Calculated properties

1. luzonite AlGa₃As₄ (space group P4̄3m, #215), W(Ga) defect, alloy with ordered site occupancies: r2SCAN with HSE06 band edges q_max (stable charge states) 1 e, lowest thermodynamically stable charge state -1 e
2. low-cristobalite SiO₂(101) with 4.9 single silanol groups per square nanometre, reaction O-AlEt2* + O3 → O-AlEt(CH2CH2-OOOH)* (oxidant's insertion; following O-H* + AlEt3 → O-AlEt2* + C2H6; the grafted Al is bonded to one O and one OH of the surface), surface supercell of 1.63 nm²: r2SCAN+rVV10 (remark: not checked against measurements) reaction energy relative to the separated reactants -2.15 eV, ΔE_rxn from the separated reactants to the product, at the most favourable site found -2.63 eV
3. ScAl7N8 (space group Cm), K on Al's site, an ordered alloy, on the 2a site with 4 N neighbours at a mean 1.91 Å, with the pure elements as reservoirs: rev-vdW-DF2 with HSE06 band edges (remark: a lower state may be missing; not converged with the cell's size; not checked against measurements) defect formation energy at mid-gap 6.89 eV, stable charge state q at midgap EF -2 e
4. isolated O adatom on a 1T-HfS₂ monolayer: r2SCAN+rVV10 minimum adatom–S distance at the TS of the lowest-barrier hop 1.52 Å, height h at the TS of the most favorable hop, above the top atom of the clean surface 1.32 Å, Bader charge at the saddle point for the most favorable hop -1.16 e, magnitude of the adatom's Hirshfeld spin moment at the transition state of the lowest-barrier hop 0.00 μ_B
5. O dangling bond (backed by one Si) with added CH3 near the interface of SiO2 on Si(001) (model 2), z = 3.8 Å into amorphous SiO₂, with z = 0 at interface 2: r2SCAN (remark: one site in one model; shallow levels aren't counted; a lower structure may be missing) equilibrium charge state for any Fermi level position in the Si gap 0.00 e
6. Si-I, (Au(Si)–In(Si)) defect complex, charge 0, spin 1, about C3v symmetry, nucleus: Au with 3 Si at 2.40 to 2.41 Å and 1 In at 2.75 Å, part of the defect and with the most spin: HSE06 (remark: transition-metal guests' couplings missed their lab check; the ground state is unsure; the orbital term is left out, and may be large) ¹⁹⁷Au isotropic hyperfine coupling constant -44.7 MHz, ¹⁹⁷Au hyperfine anisotropy parameter (A∥ − a_iso)/2 -10.6 MHz
7. atomic F adsorbate on Si-terminated PtSi(011), indexed with b < a < c, with a preadsorbed Pt density of 12.7 per nm², A = 1.58 nm²: rev-vdW-DF2 (remark: the surface itself rearranges; the layer has a lower arrangement that the search missed; the layer is metastable) q_ads (Bader) -0.85 e, Δφ on adsorption 0.16 eV, wavenumber of the stiffest harmonic adsorbate mode 634 1/cm
8. La dopant on the Hf site at the 180° (010) domain wall in orthorhombic Pca2_1 HfO₂, with the tetragonal pattern reversed and the polar layers in register, which is locally Pbca, at +1% biaxial strain across the polar axis, charge -1, defect at (0, 0, 0) of the non-polar parent's cell, one defect per 53 Å² of wall: PBEsol on r2SCAN+rVV10 geometries (remark: not checked against measurements; uncorrected for its images' field, which can attract the wall) defect binding energy at the domain wall, where positive values favor binding 0.080 eV, abs(ΔE) between the two domains 0.000 eV